First-principles data

- monoclinic Pt2Pd4Fe2V in C2/m: r²SCAN (remark: doubtful) magnetization M 0.66 μB per atom